DFT results

3C-silicon carbide in F4̄3m, cubic, Ru replacing Si (RuSi), neutral defects at 1e20 cm⁻³ / r2SCAN + T-matrix and Boltzmann transport (remark: this method missed its lab check; may not be converged in the phonon mesh) / lattice thermal conductivity κL at room temperature in the mass-only approximation for defect scattering 226 W m⁻¹ K⁻¹ / lattice thermal conductivity at room temperature with defect scattering from force-constant changes only 351 W m⁻¹ K⁻¹